Calculated properties

Calculations on tetragonal ordered TaPtAl₀.₅In₀.₅ (P4̄m2, #115) with DFT (PBEsol) yield a cell volume per atom of 18.9 Å3/atom.
With r2SCAN+D3(BJ), we obtain for a neutral Sr-on-Ba antisite in Ba4SrCa3 (P4/mmm) (32-atom cell) a density of states within about 0.4 eV of the Fermi energy of 1.504 states/eV per atom.